First-principles data

Q: What does ωB97M-V//ωB97X-D3(BJ) give for gaseous V(SiH3)3 (name: tris(silyl)vanadium) (remark: not checked against measurements; spin-contaminated)?
A: The anion vertical detachment energy (the anion is rearranged) is 3.39 eV.

Q: What does CCSD(T)//ωB97X-D3(BJ) give for gaseous TiF3(NMe2) (name: (dimethylamido)trifluorotitanium) (remark: not checked against measurements; a large triples correction)?
A: The anion vertical detachment energy is 1.69 eV.

Q: What does r²SCAN-D4//ωB97X-D3(BJ) give for gaseous MnCp(CO)(NCMe) (name: (acetonitrile)(carbonyl)(cyclopentadienyl)manganese) (remark: not checked against measurements; a ground state's spin is unsure)?
A: The anion vertical detachment energy (the anion is rearranged) is 1.83 eV.

Task: estimate the CCSD(T)//ωB97X-D3(BJ) result for gaseous Si(tBu)F3 (name: (tert-butyl)trifluorosilane) (remark: not checked against measurements; the ion is at best metastable).
Answer: anion vertical detachment energy 1.57 eV

Task: estimate the B2GP-PLYP-D3(BJ)//ωB97X-D3(BJ) result for gaseous Sn(Me-amd)2 (name: bis(N,N'-dimethylacetamidinato)tin) (remark: not checked against measurements; the ion is at best metastable).
Answer: anion vertical detachment energy (the anion is rearranged) 1.56 eV

Q: What does CCSD(T)//ωB97X-D3(BJ) give for gaseous BMe3(SMe2) (name: (dimethyl sulfide)trimethylboron) (remark: not checked against measurements; the ion is at best metastable)?
A: The anion vertical detachment energy (the anion is in loosely held pieces) is 3.13 eV.